Calculated properties

| formula | symmetry | method | volume [Å3/atom] |
|---|---|---|---|
| Y4SnPS2 | P2/m, No. 10 | r2SCAN | 24.0 |